Calculations on an In atom (neighbours O at 2.02, 2.03, 2.08, 2.29 and 2.44 Å; nearest metal In at 3.17 Å; 4.91 Å from the defect) at an O vacancy (charge +1; the missing O was bonded to 2 In, 1 Ga and 1 Zn; nearest metals In at 1.9 Å, Zn at 2.3 Å, In at 2.8 Å, Ga at 3.3 Å and Ga at 3.4 Å) in amorphous InGaZnO4 (cooled at 270 K/ps) with HSE06 on r2SCAN geometries (remark: not checked against measurements; a learned potential made the glass; it may ionize in a larger cell; this method's Ga and In couplings were 30 to 70% too small in two measured radicals; the isotropic part lacks core polarization; this form is never the stable one in HSE06) yield an isotropic part of the ¹¹⁵In hyperfine tensor of 138 MHz, a ¹¹⁵In hyperfine interaction along the principal axis of weakest coupling of 135 MHz, a ¹¹⁵In hyperfine coupling tensor principal component (intermediate in magnitude) of 135 MHz and a ¹¹⁵In hyperfine coupling tensor principal component (largest in magnitude) of 143 MHz.